crystal  space group  case  theory  result
praseodymium chromium lead carbide Pr$_2$Cr$_{15}$Pb$_2$C$_3$  No. 166  -  DFT-PBE  lattice parameter a 9.032 Å; c-axis lattice parameter 12.84 Å
Fe-Co-Pt-Al compound FeCo$_2$PtAl$_8$  No. 123  under 4 GPa  DFT-PBEsol  lattice parameter a 5.633 Å; c-axis lattice parameter 5.638 Å; crystallographic density D$_x$ 5.426 g/cc; mean nearest-neighbour distance 2.424 Å; average Pt-site bond length (8 nearest neighbors) 2.518 Å